Computed values

When the reaction OH(surface) + HF(g) → F(surface) + H2O(g) on rearranged variant of OH/a-SiO2 after 0.7 F-for-OH substitutions per nm² (A = 1.45 nm² per surface cell) is calculated with (RPA+rSE)@PBEsol//r2SCAN+rVV10 (remark: not checked against measurements; one patch of a glass that a learned potential made), the mean reaction energy (from zero up to this coverage) is -0.40 eV.
We ran r2SCAN on Cu segregated to the coincidence interface between Mo(110) and Ru(0001) (area per solute 1.05 nm², surface cell ratio 15:16, relative rotation 24.7°, residual Ru strain 3% / 0.9%) (remark: not checked against measurements; an idealized interface, with no sites tried inside the Ru) and found that its free-surface segregation energy from a substitutional site in bulk Mo (negative if bound) (solute on the Mo fracture surface) is -0.85 eV.
We ran ωB97M-V/SMD//B3LYP-D4 on the second transition state in the aqueous oxidation of the Si-Si bond of SiF3-Si(SiH3)3 (a cluster model of silicon) by HO2⁻ (3 further explicit waters, etchant at 1 mol/L, multistep oxidation; at this point: 2 Si-O bonds form, Si-Si breaks, O-O breaks and 2 H transfers) and found that its Si-Si Wiberg bond order (bond to the leaving group) is 0.60, its intrinsic atomic orbital charge on the central Si is 1.79 e and its intrinsic atomic orbital charge on the leaving Si is -0.22 e.
We ran r2SCAN+rVV10 on Ca/Si co-substituted wurtzite GaN with cation-site fractions of 16.7% Ca and 16.7% Si ((0001) film, -2% biaxial strain, one Ga32Ca8Si8N48 SQS) (remark: this method missed its lab check) and found that its optical permittivity perpendicular to c is 5.24 and its optical permittivity along c is 5.47.
When an In atom (bonded to 5 O; 2.62 Å from the defect) at interstitial H (charge +1; as a hydroxyl; nearest metals Ga at 2.4 Å, Ga at 2.6 Å, In at 2.6 Å, Ga at 2.8 Å and Ga at 2.9 Å) in amorphous In-Ga-Zn oxide (In:Ga:Zn = 1:4:1) is calculated with r2SCAN (remark: such values missed their lab check, which had only other elements; a learned potential made the glass; includes a lasting rearrangement of the glass), the quadrupole coupling C_Q of ¹¹⁵In is 227 MHz and the field-gradient asymmetry η is 0.38.
When Mo(CO)2⁻ formation through loss of neutral PH3 in DEA to gaseous Mo(CO)2(PH3) is calculated with CCSD(T)//ωB97X-D3(BJ) (remark: not checked against measurements; some of this molecule's thresholds have a large triples correction), the thermochemical threshold energy at 0 K is 0.52 eV.
When the reaction CH3NH2* → CH3* + NH2* on Si-terminated hexagonal MoSi2(10-11) is calculated with harmonic transition-state theory on RPBE//rev-vdW-DF2, the log10 of the forward rate constant in s⁻¹ (200 °C) is -9.8, the log10 of the forward rate constant in s⁻¹ (300 °C) is -5.8, the log10 of the forward rate constant in s⁻¹ (400 °C) is -3.0, the log10 of the backward rate constant in s⁻¹ (300 °C, per site at unit coverages) is -14.8 and the log10 of the reaction probability per collision from the gas (300 °C) is -18.0.
We ran r2SCAN+rVV10 on rescaled rev-vdW-DF2 geometries on O in-diffusion at Si-terminated IrSi(011) (axes b < a < c, 1.3 O atoms/nm², from its most stable site up to 2.15 Å deep to that 2.15 to 4.3 Å deep) (remark: not checked against measurements) and found that its overall barrier (without zero-point energy) is 0.91 eV.